Formula; Space group; Case; Functional; Result
Tl3BiCl6; P42/m; (001) surface, ending in 2 Cl over Tl3BiCl2; r2SCAN+rVV10; outward relaxation of surface Cl atoms relative to the slab center -0.15 Å
YRu3B2; P6/mmm; (11-20) surface, ending in half a plane of Ru over YRuB2; r2SCAN meta-GGA; outward relaxation of surface Ru atoms relative to the slab center -0.03 Å
CuAuSeS3 (10-1) surface; P21/m; outermost layer Se, subsurface 2 S; r2SCAN meta-GGA; outward relaxation of surface Se atoms relative to the slab center 0.01 Å
K2B12F12; C2/c; (011) surface, ending in F (out of B2F) over half a plane of F, F (out of 3 F), B, B, BF, F, 2 F (out of 3 F), half a plane of F, 2 B (out of B2F) and BF; r2SCAN meta-GGA; outward relaxation of surface F atoms relative to the slab center 0.02 Å
Ba2BiCu2S5; C2/m; (010) surface, ending in Ba2BiCu2S5 over Ba2BiCu2S5; r2SCAN meta-GGA; "outward relaxation of surface Bi atoms relative to the slab center -0.18 Å; outward relaxation of surface Ba atoms relative to the slab center -0.03 Å; outward relaxation of surface Cu atoms relative to the slab center -0.40 Å"
MoSbOF9 (001) surface; P21/c; outermost layer half a plane of F, subsurface half a plane of F and O; r2SCAN+rVV10; outward relaxation of surface F atoms relative to the slab center -0.04 Å
BaSn2S4 (barium tin sulfide); Pnma; (100) facet, outermost layer Ba, subsurface 2 S; r2SCAN+rVV10; outward relaxation of surface Ba atoms relative to the slab center -1.23 Å
B2 AuZn (100) surface; Pm-3m; outermost layer half a plane of Au, subsurface Zn; r2SCAN meta-GGA; outward relaxation of surface Au atoms relative to the slab center -0.14 Å
Mg5TeSe4 (001) surface; I-4m2; outermost layer half a plane of Te, subsurface Mg; r2SCAN+rVV10; outward relaxation of surface Te atoms relative to the slab center 0.22 Å
pucherite (bismuth vanadate); -; (001) facet, outermost layer O, subsurface O and BiV; r2SCAN meta-GGA; outward relaxation of surface O atoms relative to the slab center 0.10 Å
Tm-Cd compound TmCd3; Cmcm; (110) facet, outermost layer Cd, subsurface Cd and Cd; r2SCAN meta-GGA; outward relaxation of surface Cd atoms relative to the slab center -0.18 Å
ThGeSe; I4/mmm; (101) surface, ending in half a plane of Ge over Se; r2SCAN meta-GGA; outward relaxation of surface Ge atoms relative to the slab center -0.10 Å
MgZrN2 (magnesium zirconium nitride); I41/amd; (001) facet, outermost layer N, subsurface MgZr; r2SCAN meta-GGA; outward relaxation of surface N atoms relative to the slab center -0.01 Å
LaZnAsO (10-11) surface; R-3m; outermost layer Zn, subsurface As and O; r2SCAN meta-GGA; outward relaxation of surface Zn atoms relative to the slab center -1.30 Å
KLi2BO3 (100) surface; Pnma; outermost layer K, subsurface O; r2SCAN meta-GGA; outward relaxation of surface K atoms relative to the slab center -0.50 Å
Ba2Cu2HfSe5 (barium copper hafnium selenide); C2/m; (31-1) facet, outermost layer Cu, subsurface Ba; r2SCAN+rVV10; outward relaxation of surface Cu atoms relative to the slab center -0.68 Å
YHf2N3; P-3m1; (10-12) surface, ending in YHf2N3 over YHf2N3; r2SCAN meta-GGA; "outward relaxation of surface N atoms relative to the slab center 0.01 Å; outward relaxation of surface Hf atoms relative to the slab center -0.16 Å; outward relaxation of surface Y atoms relative to the slab center 0.05 Å"
MgV3O7; Pnma; (100) surface, ending in Mg over 2 O, O and 2 V; r2SCAN+U; outward relaxation of surface Mg atoms relative to the slab center -0.70 Å
La3NbO7; Pnma; (110) surface, ending in half a plane of O over O, O, 2 O, 2 O, 2 La, La2Nb2, 2 La, 2 O, 2 O, O, O, 2 O and O; r2SCAN meta-GGA; outward relaxation of surface O atoms relative to the slab center -0.17 Å
iridarsenite (iridium diarsenide); -; (010) facet, outermost layer As, subsurface Ir; r2SCAN meta-GGA; outward relaxation of surface As atoms relative to the slab center 0.04 Å
TiTa2AlC2 (titanium tantalum aluminum carbide); P63/mmc; (10-10) facet, outermost layer 0.5 Al (out of TiAl), subsurface Ta (out of TaC), C (out of TaC), TiAl0.5 (out of TiAl) and TaC; r2SCAN meta-GGA; outward relaxation of surface Al atoms relative to the slab center -0.31 Å
Ti2ZnN (titanium zinc nitride); P63/mmc; (10-10) facet, outermost layer half a plane of N, subsurface Ti2Zn; r2SCAN meta-GGA; outward relaxation of surface N atoms relative to the slab center -0.17 Å
SrZrP2; R-3m; (0001) surface, ending in half a plane of Sr over P; r2SCAN meta-GGA; outward relaxation of surface Sr atoms relative to the slab center -0.33 Å
Cd4Te3S; Pmn21; (010) surface, ending in Cd2Te2 over CdS; r2SCAN+rVV10; "outward relaxation of surface Cd atoms relative to the slab center -0.66 Å; outward relaxation of surface Te atoms relative to the slab center 0.25 Å"
Ba6PdCu; P-31c; (10-10) surface, ending in Ba4Cu over Ba4Pd2; r2SCAN meta-GGA; "outward relaxation of surface Ba atoms relative to the slab center -0.01 Å; outward relaxation of surface Cu atoms relative to the slab center -0.14 Å"
Mo-Al compound MoAl12; Im-3; (211) facet, outermost layer half a plane of Al, subsurface Al; r2SCAN meta-GGA; outward relaxation of surface Al atoms relative to the slab center -0.22 Å
Ca-In compound CaIn2; P63/mmc; (0001) facet, outermost layer half a plane of Ca, subsurface In; r2SCAN meta-GGA; outward relaxation of surface Ca atoms relative to the slab center -0.27 Å
vanadium (V); Pmma; (210) facet, outermost layer V, subsurface V; r2SCAN meta-GGA; outward relaxation of surface V atoms relative to the slab center -0.10 Å
Co2Ni; Cmcm; (001) surface, ending in Co2Ni over Co2Ni; r2SCAN meta-GGA; "outward relaxation of surface Co atoms relative to the slab center -0.06 Å; outward relaxation of surface Ni atoms relative to the slab center 0.00 Å"
Ag2SiS3 (010) surface; Cc; outermost layer S, subsurface SiS; r2SCAN meta-GGA; outward relaxation of surface S atoms relative to the slab center 0.12 Å
cubic rubidium selenide (110) surface; -; outermost layer half a plane of Rb2Se, subsurface Rb2Se; r2SCAN+rVV10; "outward relaxation of surface Rb atoms relative to the slab center -0.02 Å; outward relaxation of surface Se atoms relative to the slab center -0.20 Å"
Rb2PtC2 (rubidium platinum carbide); P-3m1; (11-20) facet, outermost layer Rb2PtC2, subsurface Rb2PtC2; r2SCAN meta-GGA; "outward relaxation of surface Rb atoms relative to the slab center 0.03 Å; outward relaxation of surface Pt atoms relative to the slab center -0.22 Å; outward relaxation of surface C atoms relative to the slab center -0.21 Å"